{"formula": "tetragonal Ta₅Nb₃Mn₄In₄", "sg": "No. 107", "xc": "MACE-MPA-0 (machine-learned potential)", "bulk modulus [GPa]": 122}
{"formula": "monoclinic niobium(IV) sulfide (NbS₂)", "sg": "No. 8", "xc": "rVV10", "bulk modulus [GPa]": 52, "measured": "NbS2 (phase not stated): bulk modulus 57 GPa"}
{"formula": "tetragonal CaAuZn₃", "sg": "No. 107", "xc": "PET-OMat-S (machine-learned potential)", "bulk modulus [GPa]": 59}
{"formula": "monoclinic FePd₃Ag", "sg": "No. 12", "xc": "PET-OMat-S (machine-learned potential)", "bulk modulus [GPa]": 135}
{"formula": "tetragonal BaSr₃Pd", "sg": "No. 107", "xc": "PET-OMAD-S (machine-learned potential)", "bulk modulus [GPa]": 14}
{"formula": "SrAu2SiSe4", "sg": "I222", "xc": "DFT-PBEsol", "bulk modulus [GPa]": 32}
{"formula": "monoclinic Sr₃MgIn₂", "sg": "No. 10", "xc": "MACE-MPA-0 (machine-learned potential)", "bulk modulus [GPa]": 25}
{"formula": "Sr4PSbICl", "sg": "P2/m", "xc": "DFT-r2SCAN", "bulk modulus [GPa]": 27}
{"formula": "orthorhombic Ta₂MoZnGa", "sg": "No. 26", "xc": "PET-OMAD-S (machine-learned potential)", "bulk modulus [GPa]": 198}
{"formula": "Y2PTe", "sg": "P63/mmc", "xc": "PET-OMat-S (machine-learned potential)", "bulk modulus [GPa]": 71}
{"formula": "rhombohedral In₂Ga₂PSb₃", "sg": "No. 166", "xc": "DFT-PBEsol", "bulk modulus [GPa]": 64}
{"formula": "trigonal Ti₆NO₂", "sg": "No. 162", "xc": "DFT-PBEsol", "bulk modulus [GPa]": 207}
{"formula": "MnCuGa", "sg": "P-62m", "xc": "PET-OMat-S (machine-learned potential)", "bulk modulus [GPa]": 100}
{"formula": "hexagonal Hf₄AuZnN₂", "sg": "No. 187", "xc": "PET-MAD-S 1.6 (machine-learned potential)", "bulk modulus [GPa]": 148}
{"formula": "monoclinic NaHgSe", "sg": "No. 12", "xc": "PET-OMat-S (machine-learned potential)", "bulk modulus [GPa]": 10}
{"formula": "Bi2S2Te", "sg": "R-3m", "xc": "rVV10", "bulk modulus [GPa]": 37}
{"formula": "monoclinic Zn₂Ge₂P₃Sb", "sg": "No. 5", "xc": "PET-OMat-S (machine-learned potential)", "bulk modulus [GPa]": 63}
{"formula": "Pd2Cu7Al3", "sg": "Imm2", "xc": "PET-OMat-S (machine-learned potential)", "bulk modulus [GPa]": 142}
{"formula": "monoclinic Sb₂SSe₂", "sg": "No. 12", "xc": "r2SCAN+D3(BJ)", "bulk modulus [GPa]": 36}
{"formula": "orthorhombic CsGaP", "sg": "No. 71", "xc": "DFT-PBEsol", "bulk modulus [GPa]": 23}
{"formula": "TaW3Co6", "sg": "P1", "xc": "PET-OMat-S (machine-learned potential)", "bulk modulus [GPa]": 251}
{"formula": "rhombohedral CoPtGe₄", "sg": "No. 166", "xc": "PET-OMat-S (machine-learned potential)", "bulk modulus [GPa]": 119}
{"formula": "monoclinic In₄Ga₄N₇As", "sg": "No. 6", "xc": "GFN1-xTB (tight binding)", "bulk modulus [GPa]": 81}
{"formula": "orthorhombic BaSr₂RhO₅", "sg": "No. 71", "xc": "SevenNet-0 (machine-learned potential)", "bulk modulus [GPa]": 100}
{"formula": "cubic Ru₄Pd₄SbAs₃", "sg": "No. 215", "xc": "PET-OMAD-S (machine-learned potential)", "bulk modulus [GPa]": 182}
{"formula": "tetragonal FeRh₅Ga₄", "sg": "No. 123", "xc": "PET-OMat-S (machine-learned potential)", "bulk modulus [GPa]": 177}
{"formula": "trigonal lithium hexafluoroplumbate(IV) (Li₂PbF₆)", "sg": "No. 162", "xc": "PET-MAD-S 1.6 (machine-learned potential)", "bulk modulus [GPa]": 61}
{"formula": "monoclinic Ca₃Pd₂Sn₃", "sg": "No. 12", "xc": "DFT-r2SCAN", "bulk modulus [GPa]": 51}
{"formula": "hexagonal Nb₂Mn₃Ge", "sg": "No. 194", "xc": "MACE-MPA-0 (machine-learned potential)", "bulk modulus [GPa]": 163}
{"formula": "monoclinic Mg₂Cu₂HfSiO₈", "sg": "No. 12", "xc": "MACE-MPA-0 (machine-learned potential)", "bulk modulus [GPa]": 139}
{"formula": "tetragonal Ta₃Nb₅", "sg": "No. 123", "xc": "DFT-PBEsol", "bulk modulus [GPa]": 191}
{"formula": "monoclinic Sc₈RuPtPd₄Zn₂", "sg": "No. 12", "xc": "SevenNet-l3i5 (machine-learned potential)", "bulk modulus [GPa]": 104}